Calculated properties

Formula & Space group & System & Method & Remark & Result \\
\hline
amorphous HfO2 with 6.7 OH per nm² & - & reaction O-H* + HfCp2Cl2 → O-Hf(C5H5)Cl2* + CpH (HfCp2Cl2 = dichlorobis(cyclopentadienyl)hafnium) at a full inhibitor layer of acetic acid (bound by AcOH + OH* → C2H3O2* + H2O; 6.7 per nm²), less one molecule per cell,, 1.19 nm² cell & ωB97M-V//r²SCAN+rVV10 & not checked against measurements; a surface atom is drawn up, over an unknown barrier; from a constrained structure, not a true saddle; one patch of a glass that a learned potential made; the true top may be higher & saddle-point energy relative to the isolated reactants 0.54 eV; E$_{TS}$ − E$_{IS}$, with the adsorbed state as initial state (IS) 1.42 eV; shift of the transition-state energy by the inhibitor, inhibited less uninhibited surface, each at its best site 1.20 eV \\
Si dangling bond (backed by two Si and one O) with added OH near the interface of La-doped HfO2/SiO2 on Si(001) & - & at a depth of 0.4 Å in Si, measured from interface 4 between its lower (001) face and SiO$_2$ & HISS & one site in one model; the site was built around H, so may be tight; a lower structure may be missing; not checked against measurements & passivation reaction energy (negative if exothermic) exchanging atoms with O2 molecules and H2 molecules (Fermi level at mid-gap of Si) -5.02 eV; energy of passivation by H$_2$O with elimination of 1/2 H$_2$ (E$_F$ midway between the Si VBM and CBM, negative if exothermic) -2.26 eV \\
tantalum (Ta) & Im$\bar{3}$m & under uniaxial compression along [100], all other stress components relaxed & DFT (r2SCAN) & - & Ta–Ta distance for the most elongated neighbor pair under 6% compressive strain 3.392 angstrom; Ta–Ta distance for the most elongated neighbor pair under 6.2% compressive strain 3.397 angstrom; Ta–Ta distance for the most elongated neighbor pair under 6.5% compressive strain 3.403 angstrom; Ta–Ta distance for the most elongated neighbor pair under 7% compressive strain 3.414 angstrom; Ta–Ta distance for the most elongated neighbor pair under 8% compressive strain 3.433 angstrom; Ta–Ta distance for the most elongated neighbor pair under 10% compressive strain 3.471 angstrom \\
copper (Cu) & Fm$\bar{3}$m & cleavage fracture on a (111) plane decorated with Ni_Cu substitutional defects, Γ_Ni = 4.52 nm⁻² (1 per 4 primitive 2D cells), cell charge q = 0, cleaved between atomic planes spaced by 2.06 Å & PBEsol on rescaled r²SCAN geometries & not checked against measurements & rigid ΔW$_{sep}$ per Ni atom (doped minus pure crystal) 0.27 eV; critical stress σ$_c$ for rigid cleavage, estimated at the r²SCAN peak-stress opening 25.6 GPa; estimated change in peak cohesive stress (σ$_{max}$ − σ$_{max}$,pure)/σ$_{max}$,pure at the r2SCAN peak-traction opening 8.1 % \\
amorphous 5:1:3 indium-gallium-zinc oxide & - & H atom (neighbours In at 1.79 Å (which has 5 O), In at 2.38 Å (5 O); nearest O at 2.79 and 2.96 Å) at an O vacancy holding two H (charge 0; as two H on metals; the missing O was bonded to 3 In and 1 Zn; nearest metals In at 2.0 Å, In at 2.5 Å, Zn at 2.5 Å, In at 2.7 Å and In at 2.8 Å) & LAK on r²SCAN geometries & such values missed their lab check, which had only other elements; a learned potential made the glass; includes a lasting rearrangement of the glass & NQCC C_Q for ²H 0.057 MHz; η (EFG) 0.12 \\
the aqueous cleavage of the Si-N bond of Si(NH2)2F-NH2 (a cluster model of silicon nitride) by water & - & 3 further explicit waters, in pure water, associative path & ωB97M-V/SMD//B3LYP-D4 & this method missed its lab check & Gibbs free energy change from the separated reactants to the product complex at 25 °C -68.9 kJ/mol \\
Cu_W at the (112)[1$\bar{1}$0] symmetric tilt grain boundary in C11b WSi$_2$ & - & solute concentration at the boundary of 1 atom/0.82 nm² & DFT (PBEsol) & not checked against measurements & solute-induced change in the work of separation per solute atom in the Rice-Wang model, lowest-energy site on either fracture surface (negative = embrittling) -2.09 eV \\
GaN(10$\bar{1}$0) surface with every top-layer Ga capped by one NH$_2$ and every top-layer N capped by one H & - & reaction N-H* + Hf(NMe2)4 → N-Hf(NMe2)3* + HNMe2 (first ligand exchange), 0.99 nm² surface cell & RPBE//r²SCAN+rVV10 & not checked against measurements & ΔE$_{ads}$ before reaction (negative if bound) 1.16 eV; E(separated products) − E(separated reactants) 0.64 eV; reaction energy for the lowest-energy site found, between separated reactants and separated products 0.51 eV; reaction energy ΔE, separated reactants → adsorbed products (before desorption) 1.77 eV; energy cost of desorbing the gaseous product from the surface -1.14 eV \\